DFT results

Calculations on Sc3C2 (Fddd) with GGA-PBEsol yield a magnetic moment per atom of 0.19 μB per atom.
Calculations on Mg₁₁Ga₁₈S₃₆ (P1, no. 1) with r²SCAN yield a magnetic moment per atom of 0.00 μB per atom.